With PBE+D3(BJ), we obtain for ZrS2 in P-3m1 (-1.5% biaxial strain in the (0001) plane) an electron effective mass of 0.49 electron masses.
With r²SCAN, we obtain for GeSi₃ in #156 (+1.5% biaxial strain in the (0001) plane) an electron effective mass of 0.28 electron masses.
With r2SCAN+D3(BJ), we obtain for GaInSeTe in #160 an electron effective mass of 0.11 electron masses.
Calculations on MoW₃Se₅Te₃ in #156 (+4.5% shear strain between [11-20] and [0001]) with GLLB-SC yield an electron effective mass of 0.47 electron masses.
With rSCAN, we obtain for hafnium titanate in #119 (+1.5% shear strain between [110] and [001]) (remark: doubtful: the cells may differ in a second way, such as a distortion that only some of them made, so their differences needn't come from the stated change) an electron effective mass of 1.05 electron masses.
With GGA-PBE, we obtain for ZrY₂PbO₆ in #155 an electron effective mass of 0.95 electron masses.
With PBEsol+D3(BJ), we obtain for ZnMg₆S₇ in #166 an electron effective mass of 0.40 electron masses.
With GFN1-xTB (tight binding), we obtain for AlB₃N₄ in #115 (-1.5% biaxial strain in the (110) plane) (remark: doubtful) an electron effective mass of 2.08 electron masses.
Calculations on Ba2SrZr3O9 in P4/mmm with GGA-PBE yield an electron effective mass of 0.50 electron masses.
Calculations on Zr₃N₂O₃ in #36 (-1.5% biaxial strain in the (001) plane) with r²SCAN (remark: doubtful) yield an electron effective mass of 1.16 electron masses.
With GGA-PBEsol, we obtain for Ge₂SnSiO₈ in #71 (-0.8% biaxial strain in the (010) plane) an electron effective mass of 0.27 electron masses.
With GGA-PBEsol, we obtain for ZrHfCaBaO₆ in #82 (-0.5% biaxial strain in the (100) plane) an electron effective mass of 1.24 electron masses.
Calculations on Zn₆S₃Te₂Se in #157 with revPBE+D3 yield an electron effective mass of 0.17 electron masses.
Calculations on SnPbO₂ in #99 (-2% uniaxial strain along [001]) with PBE+D3 yield an electron effective mass of 0.26 electron masses.
With SCAN, we obtain for TaScLa₂O₇ in #65 an electron effective mass of 1.77 electron masses.
With GGA-PBE, we obtain for Li₂AsPS₆ in #8 (+2% biaxial strain in the (100) plane) an electron effective mass of 2.17 electron masses.
With r2SCAN+rVV10, we obtain for Cd5Se2Te3 in I-4m2 (at 4 GPa) an electron effective mass of 0.10 electron masses.
With GGA-PBEsol, we obtain for GeSiN₂O in #9 (+3% biaxial strain in the (010) plane, other dimensions held) an electron effective mass of 0.41 electron masses.
In the lab, unstrained Zn2SnO4 (Fd-3m) shows an electron mass of 0.23 m_e. With LAK, we obtain for Zn2SnO4 in Pbam (+1% biaxial strain in the (001) plane, other dimensions held) an electron effective mass of 0.22 electron masses.
Calculations on Mo₃WS₈ in #194 with GFN1-xTB (tight binding) (remark: doubtful: it relaxed to a cell whose proportions differ from the given one's by over 8%) yield an electron effective mass of 0.78 electron masses.
With r²SCAN, we obtain for Ge₂SeTe in #31 (+3.38% shear strain between [001] and [010]) an electron effective mass of 0.35 electron masses.
Calculations on Ga₃InS₄ in #156 (on the lattice of InGa3Se4) with PBE+D3 yield an electron effective mass of 0.17 electron masses.
Calculations on Nb₂NaCsO₆ in #123 with GGA-PBEsol yield an electron effective mass of 0.38 electron masses.
Calculations on MoW₃Se₆Te₂ in #25 with GGA-PBEsol (remark: doubtful: the k-points may have missed a band edge, or a crossing of bands) yield an electron effective mass of 0.62 electron masses.
With GGA-PBE, we obtain for Al₃InP₂As₂ in #25 an electron effective mass of 0.31 electron masses.
Calculations on ScInN₂ in #156 with GGA-PBE yield an electron effective mass of 0.21 electron masses.
With LAK, we obtain for TiZrLi₄Si₂O₁₀ in #99 (-1.2% biaxial strain in the (001) plane) an electron effective mass of 2.39 electron masses.
With GGA-PBE, we obtain for AlY₄N₅ in #166 an electron effective mass of 0.23 electron masses.
With GGA-PBE, we obtain for SnSiC₂ in #156 (-2.4% biaxial strain in the (0001) plane) an electron effective mass of 0.49 electron masses.
Calculations on lutetium orthotantalate in #30 with r2SCAN+rVV10 (remark: doubtful: it relaxed to a cell whose proportions differ from the given one's by over 8%) yield an electron effective mass of 2.80 electron masses.
Calculations on Co₄AlLiSe₈ in #216 with GGA-PBEsol (remark: doubtful: the gap is so narrow that the bands may be inverted) yield an electron effective mass of 0.25 electron masses.
With GGA-PBEsol, we obtain for NbHfNO₃ in #4 (-1% biaxial strain in the (001) plane) an electron effective mass of 1.21 electron masses.